Simulation summary

Calculations on the band of the bend of NH bonded to two Si (mixed with the antisymmetric Si-N stretch of NH bonded to two Si; the higher in wavenumber of 2 such; one mode per cell) at the reacting site after the step N-H* + MoF6 → N-MoF5* + HF on β-Si<sub>3</sub>N<sub>4</sub>(0001) with 6.0 NH<sub>2</sub>/nm² and 6.0 NH/nm² (cell covering 1.5 square nanometres) with rev-vdW-DF2 (remark: such values missed their lab check in r2SCAN+rVV10; the product may have lower forms) yield a harmonic wavenumber of 1158 cm-1.
With rev-vdW-DF2, we obtain for the band of the bend of SiH bonded to three Si (8 modes per cell) at the reacting site after the step SiHCl3(g) → SiCl3* + H* (at two bonded surface atoms (bare Si and bare Si)) on otherwise H-terminated Si(110) (cell covering 1.3 square nanometres) (remark: the product may have lower forms) a harmonic wavenumber (intensity-weighted mean) of 611 cm-1.
Calculations on a carbon-for-aluminum substitution paired with an oxygen self-interstitial in alpha-Al<sub>2</sub>O<sub>3</sub> [R-3c] (charge -1, C1 symmetry, local vibrational mode: the 2nd highest of 3, mainly a stretch of O-C) with PBEsol at r2SCAN's lattice (remark: its lab check passed, but had no case like this) yield a harmonic wavenumber of 1171 cm-1.
With rev-vdW-DF2, we obtain for the band of the Si-O stretch of OH bonded to Si (mixed with the motion of the slab's own bonds; bend of OH bonded to Si; the higher in wavenumber of 2 such; 3 modes per cell) at the reacting site after the step O-H* + O-MoCl4* → (O)2MoCl3* + HCl (earlier: MoCl5 binds at O-H and loses Cl as HCl) on amorphous SiO<sub>2</sub> slab bearing 4.1 OH per square nanometer of surface (cell covering 1.5 square nanometres) (remark: such values missed their lab check in r2SCAN+rVV10; one small patch, and a learned potential made the glass; the product may have lower forms) a harmonic wavenumber (intensity-weighted mean) of 952 cm-1.
Calculations on a gain peak (mostly the symmetric P-H stretch of PH2 bonded to P) in the infrared difference spectrum (after less before, reacting groups only, field normal to the surface, 20 cm-1 line width) of the step PH3(g) + H* → PH2* + H2(g) (at a surface P atom; with one H on each dimer) on H-covered In0.5Ga0.5P(001)-2×2 (cell covering 1.3 square nanometres) with r2SCAN+rVV10 (remark: the product may have lower forms) yield a harmonic wavenumber of 2365 cm-1.
Calculations on the band of the umbrella of CH3 bonded to Si (3 modes per cell) at the reacting site after the step O-H* + SiMe3(NMe2) → O-SiMe3* + HNMe2 on hydroxylated monoclinic HfO<sub>2</sub>(-111) with terminal and bridging OH densities of 2.3 and 2.3 nm⁻² respectively (cell covering 1.3 square nanometres) with r2SCAN+rVV10 (remark: such values missed their lab check in r2SCAN+rVV10; the product may have lower forms) yield a harmonic wavenumber (intensity-weighted mean) of 1263 cm-1 and a harmonic wavenumber with D in place of H of 1007 cm-1.
Calculations on the band of the skeletal bend at N bonded to two C and Hf (mixed with the rock of CH3 bonded to C; antisymmetric Hf-N stretch of N bonded to two C and Hf; one mode per cell) at the reacting site after the step N-H* + Hf(NEtMe)4 → N-Hf(NEtMe)3* + HNEtMe on AlN(10-10) with all Al on-top sites singly occupied by NH<sub>2</sub> and all N on-top sites by H (cell covering 0.9 square nanometres) with GGA-PBEsol (remark: the product may have lower forms) yield a harmonic wavenumber of 532 cm-1.
Calculations on a silicon-for-nitrogen substitution in wurtzite GaN (charge 0, Cs but nearly C3v symmetry, local vibrational mode: the highest of 3, mainly a stretch of Ga-Si, in a phonon gap) with HSE06 at r2SCAN's lattice (remark: its lab check passed, but had no case like this) yield a harmonic wavenumber of 509 cm-1.
With PBEsol at r2SCAN's lattice, we obtain for Li on Zn's site next to Si on Ga's site in InGaZnO4 [P2/m] (Ga and Zn ordered in rows, charge 0, C1 symmetry, local vibrational mode: the 2nd highest of 4) (remark: its lab check passed, but had no case like this) a harmonic wavenumber of 837 cm-1.
With HSE06 at r2SCAN's lattice, we obtain for a titanium-for-hafnium substitution paired with interstitial hydrogen in HfSiO<sub>4</sub> [I4<sub>1</sub>/amd] (charge +1, C1 symmetry, local vibrational mode: the 3rd highest of 4, a bend or wag of H across its bond to O, in a phonon gap) (remark: its lab check passed, but had no case like this) a harmonic wavenumber of 772 cm-1.
With GGA-PBEsol, we obtain for the band of the bend of GeH bonded to three Ge (2 modes per cell) at the reacting site before the step O-H* + Hf(NMe2)4 → O-Hf(NMe2)3* + HNMe2 on Ge(100)-(2×1) with 0.5 ML OH and 0.5 ML H (one of each on every dimer, OH all on one side of the row) (cell covering 1.3 square nanometres) a harmonic wavenumber (intensity-weighted mean) of 519 cm-1.